DFT results

Calculations on the band of the Si-O stretch of OH bonded to Si (mixed with the motion of the slab's own bonds; 4 modes per cell) at the reacting site after the step O-HfCl3* + glycol → O-HfCl2(OCH2CH2OH)* + HCl (earlier: HfCl4 binds at O-H and loses Cl as HCl) on α-cristobalite SiO2(101) with 4.9 single silanols per nm² (1.6 nm² cell) with rev-vdW-DF2 (remark: not checked against measurements; the product may have lower forms) yield an integrated IR absorption intensity per cell, polarised along the surface normal of 61 km/mol.